Simulation summary

| Crystal | Symmetry | Case | Method | Result |
|---|---|---|---|---|
| (110)-oriented Rh2ZnGe surface | No. 123 | 6.4 Å film | PBEsol | specific surface energy 1.42 J/m^2 |
| CuAlTe2 | No. 122 | Ge incorporated on the Te sublattice (Ge_Te), 12.5% Ge | r2SCAN | lattice parameter c 11.90 Å; ⟨d⟩ from the doped site to its 4 NNs 2.433 Å; relative change in mean atomic volume -2.531 % |